crystal, symmetry, case, theory, remark, net spin magnetisation per cell [μ_B], highest spin moment of any atom [μ_B]
CdHgS3Zn, "P3m1, No. 156", "Zn-site Cu (Cu_Zn), (0001) biaxial strain ε∥ = +2% (ordered-cell indexing), 1 of 4 sublattice sites", optB88-vdW, doubtful, 0.446, 0.144